Compound & Symmetry & Case & Functional & Density of states within about 0.4 eV of the Fermi level [states/eV per atom] \\
\hline
scandium bismuth selenide Sc$_{4}$BiSe$_{3}$ & Pmmm, orthorhombic & neutral interstitial Se (Se$_{\mathrm{i}}$), 32 atoms per supercell & DFT-LDA & 0.539 \\